Calculations on an O atom (bonded to 1 In, 1 Ga and 2 Zn; 2.74 Å from the defect) at an O vacancy holding two H (charge 0; as two H on metals; the missing O was bonded to 1 Ga and 2 Zn; nearest metals Zn at 1.5 Å, Zn at 2.7 Å, Zn at 2.8 Å, Zn at 3.5 Å and Ga at 3.5 Å) in InGaZnO4 with an amorphous structure with LAK on r2SCAN geometries (remark: such values missed their lab check; a learned potential made the glass; the structure isn't a minimum in HSE06; includes a lasting rearrangement of the glass) yield a C_Q(¹⁷O) of -1.38 MHz.

With LAK on r2SCAN geometries, we obtain for an O atom (bonded to 1 In and 3 Zn; to 1 In and 4 Zn without the defect; 2.80 Å from the defect) at an O vacancy holding one H (charge +1; as H on metal; the missing O was bonded to 2 In and 2 Zn; nearest metals Zn at 1.8 Å, In at 2.2 Å, In at 2.4 Å, Zn at 2.6 Å and Zn at 3.0 Å) in amorphous In-Zn-O with In:Zn = 1:3 (remark: such values missed their lab check; a learned potential made the glass; the sign means little, as η is near 1) a C_Q(¹⁷O) of 3.52 MHz.